| formula | symmetry | case | functional | remark | HSE06 exfoliation energy E_exf with TS dispersion correction [meV/Å^2] |
|---|---|---|---|---|---|
| NaPSn | P6_3mc, no. 186 | scheme: MBD-FI, parts: layers | HSE06+TS (on r²SCAN+rVV10's structures) | unreliable with an alkali metal | 100.8 |